DFT results

Within HSE06, SnPb2S2Te [P-3m1] is found to have a cell volume per atom of 28.3 Å3/atom.
Within HSE03, chalcopyrite GaCuSe2 is found to have a computed widest gap in the density of states around EF of 1.165 eV and a computed energy gap between occupied and unoccupied states of 1.165 eV. Measurements on it find a band gap of 1.68 eV (chalcopyrite).
The (010) surface of CuZnGaSe3 [Cm] (5.9 Å film) was studied in r²SCAN, where its surface energy γ equals 0.44 J/m².
Within r2SCAN+rVV10, a ruthenium dopant on a tin site (RuSn) in ilmenite SnCdO3 [R-3] (1 of 8 replaced) is found to have a computed widest gap in the density of states around EF of 0.783 eV and a computed energy gap between occupied and unoccupied states of 0.000 eV. Experiment gives undoped SnCdO3 (ilmenite, R-3) a band gap of 3.07 eV.
Bi substituting for Si (site 2 of 2) in coesite (SiO2) [C2/c] (1 in 8) was studied in r²SCAN, where its total spin moment ms of the cell equals 1 μ_B and its largest local spin magnetic moment μ_spin equals 0.236 μ_B.
Within r²SCAN, the Ag3AuLa3(010) surface [Imm2] (slab thickness = 9.4 Å) is found to have a surface energy γ of 0.98 J/m².
Within PET-OMat-S (machine-learned potential), a lead dopant on a gold site (PbAu) in AuNaTe [P63/mmc] (1 of 8 replaced) is found to have a substitutional energy of 0.62 eV.
Zn substituting for Pd (next to 2 In and 10 Pd) in Pd5In [R32] (1 in 20) was studied in r²SCAN, where its unit cell dimension a equals 4.829 Å, its c equals 13.91 Å, its average of the 12 shortest interatomic distances from the doping site equals 2.784 Å and its relative variation of the volume per atom equals -0.192 %.
the Ra2TeF2(100) surface [I4/mmm] (slab thickness = 8.9 Å) was studied in HSE06, where its computed bandgap equals 1.13 eV.
Within LDA, Si substituting for As in UAs [Pm-3m] (1 in 16) is found to have a N(E) within ~0.4 eV of EF of 2.544 states/eV per atom, a spin polarization P close to the Fermi level of 65.50 %, a total spin moment ms of the cell of 36.46 μ_B and a largest local spin magnetic moment μ_spin of 1.904 μ_B.
Within PBEsol, the (010) surface of BeCdSe2 [Pmc21] (20.9 Å film) is found to have an electron affinity of 3.79 eV.
The (100) surface of MgZn2SSe2 [I-4m2] (7.9 Å film) was studied in HSE03 (remark: doubtful: it includes the strain energy of another functional's geometry), where its surface energy γ equals 0.40 J/m².
Rh substituting for Al in Ca4Al6O13 [I-43m] (1 in 12) was studied in HISS, where its computed energy gap between occupied and unoccupied states equals 3.629 eV, its total spin moment ms of the cell equals 2 μ_B and its largest local spin magnetic moment μ_spin equals 1.276 μ_B.
Within PBEsol, a thin film exposing the (001) face of Au2Ni (~13 Å thick) is found to have a work function Φ of 5.01 eV.
Within rVV10, I substituting for S in 2H-TaS2 [P63/mmc] (1 in 16) (remark: doubtful: the cells may differ in a second way, such as a distortion that only some of them made, so their differences needn't come from the stated change) is found to have a N(E) within ~0.4 eV of EF of 0.535 states/eV per atom.
Within PBEsol, the SnAg2RaS4(010) surface [I222] (slab thickness = 7.2 Å) is found to have an electron affinity of 3.97 eV.
RhPt2Sn4 [R-3m] was studied in r²SCAN, where its cell volume per atom equals 20.9 Å3/atom.
TaAgSe2S [Cmc21] was studied in PBEsol, where its alloy formation enthalpy from the Cmcm parent compounds AgTaS3 and AgTaSe3 equals 10.19 meV atom⁻¹.
Within PET-OMat-S (machine-learned potential), a neutral Co-on-Pt antisite in Fe2CoPt [I-4m2] (36-atom cell, from the pure elements) is found to have a defect formation energy of 0.61 eV.
Within TM, a neutral iron vacancy defect (VFe) in Rh3FeSc4 [I4/mmm] (32-site supercell) is found to have a N(E) within ~0.4 eV of EF of 0.433 states/eV per atom.
Within r²SCAN, Cu15Ni4Rh [P4/mmm] is found to have an E_form of 0.04 eV atom⁻¹.
A neutral platinum-on-chromium antisite defect (PtCr) in Pt9FeCr2 [P4/mmm] (48-site supercell) was studied in r²SCAN, where its N(E) within ~0.4 eV of EF equals 0.954 states/eV per atom, its spin polarization P close to the Fermi level equals 29.01 %, its total spin moment ms of the cell equals 41.43 μ_B and its largest local spin magnetic moment μ_spin equals 3.611 μ_B.
A two-dimensional (2D) nanosheet of Sb2STe2 [R-3m] (1-layer) was studied in TM, where its electron affinity equals 4.14 eV.
The (0001) surface of BaMn3As3 [P63/m] (4.1 Å film) was studied in PBEsol, where its electron affinity equals 4.52 eV.